Computed values

compound, symmetry, theory, formation energy per atom [eV atom⁻¹]
NbHf2Te3SSe2, Cm, rVV10, -0.9